DFT results

B substituting for Si at the Si(110)/SiO2 interface (abrupt model), 1.59×10¹⁴ per cm² / HSE06 (remark: a nearly equal site gives another shift; energies inside the insulator are largely the cost of charging the slab; an idealized interface; this method failed its lab check) / relative energy when substituting for Si in the bulk-like region of Si (main interface site = 0): 0.05 eV / relative energy (Si site in the 3rd Si atomic layer vs. main interface site): 0.01 eV / E(Si site, 2nd atomic layer of Si) − E(main interface site): 0.00 eV
Ti3SiC2(0001)/4H-SiC(0001) contact with P replacing Si at the interface, 3.05×10¹⁴ per cm² / r2SCAN (remark: an idealized interface; this method failed its lab check on Si and Ge) / ΔE(X_Si, 4H-SiC bulk) vs. main interface site: 1.53 eV / substitutional site energy at Si in the fifth 4H-SiC atomic layer from the interface, measured from the main interface site: 1.30 eV / E(Si site, 3rd atomic layer of 4H-SiC) − E(main interface site): 0.89 eV / energy of the impurity substituting for Si in the first atomic layer of 4H-SiC, relative to the main interface site: 0.00 eV / E(Si site, bulk Ti3SiC2) − E(main interface site): -1.23 eV
substitutional Se on the Ge/Si site at the PtSi(110)/Si0.5Ge0.5(111) interface, 1.25×10¹⁴ per cm² / HSE06 (remark: an idealized interface; the same calculation in r2SCAN failed its lab check) / E(Ge site, bulk Si0.5Ge0.5) − E(main interface site): 1.87 eV / energy relative to the main interface site (Si site, third atomic layer of Si0.5Ge0.5): 0.87 eV / E(Si site, 1st atomic layer of PtSi) − E(main interface site): 0.00 eV / E(Si site, bulk PtSi) − E(main interface site): 2.60 eV
interfacial Be impurity occupying the Al, Ga or In site in the In0.5Al0.5P-on-In0.5Ga0.5P(001) heterostructure, 1.55×10¹⁴ per cm² / r2SCAN / E(Al site, 1st atomic layer of In0.5Al0.5P) − E(main interface site): 0.10 eV / E(In site, bulk In0.5Al0.5P) − E(main interface site): 0.29 eV / E(Al site, bulk In0.5Al0.5P) − E(main interface site): 0.19 eV
In in place of Ge or Si at the interface of Si0.5Ge0.5 on Si(001), 1.69×10¹⁴ per cm² / HSE06 (remark: the alloy is an ordered stand-in) / relative energy when substituting for Si in the bulk-like region of Si (main interface site = 0): 0.32 eV / energy at the Ge site in the second atomic layer of Si0.5Ge0.5 relative to the main interface site: 0.08 eV / energy at the Si site in the second atomic layer of Si0.5Ge0.5 relative to the main interface site: 0.00 eV / E(Si site, bulk Si0.5Ge0.5) − E(main interface site): -0.06 eV
B substituting for Si at the NiSi(010)/Si(001) interface, 1.69×10¹⁴ per cm² / r2SCAN (remark: an idealized interface; this method failed its lab check) / relative energy when substituting for Si in the bulk-like region of Si (main interface site = 0): 1.14 eV / energy at the substitutional site in the seventh Si atomic layer relative to the main interface site: 1.06 eV / relative energy (Si site in the 3rd Si atomic layer vs. main interface site): 0.76 eV / energy change on moving the impurity from the main interface site to a substitutional site in the first silicon atomic layer: 1.01 eV / E(Si site, 1st atomic layer of NiSi) − E(main interface site): 0.00 eV / energy at the Si site in the second atomic layer of NiSi relative to the main interface site: 0.57 eV
thallium occupying Ge or Si lattice sites at the interface of Si0.5Ge0.5 on (001)-oriented silicon, 1.69×10¹⁴ per cm² / r2SCAN (remark: the alloy is an ordered stand-in) / energy at the Si site in the second atomic layer of Si0.5Ge0.5 relative to the main interface site: 0.00 eV / E(Ge site, bulk Si0.5Ge0.5) − E(main interface site): 0.05 eV / E(Si site, bulk Si0.5Ge0.5) − E(main interface site): -0.05 eV
interfacial Ge occupying the Ga site in the TiN(111)/GaN(10-10) junction, 3.03×10¹⁴ per cm² / r2SCAN (remark: a nearly equal site gives another shift; a lone dopant may differ; an idealized interface; this method failed its lab check on Si and Ge) / E(Ga site, bulk GaN) − E(main interface site): 1.82 eV / energy at the Ga site in the sixth atomic layer of GaN relative to the main interface site: 1.53 eV / energy relative to the main interface site (Ga site, third atomic layer of GaN): 0.82 eV / energy at the Ga site in the second atomic layer of GaN relative to the main interface site: 0.00 eV / E(Ga site, 1st atomic layer of GaN) − E(main interface site): 0.14 eV / E(Ti site, 1st atomic layer of TiN) − E(main interface site): -0.01 eV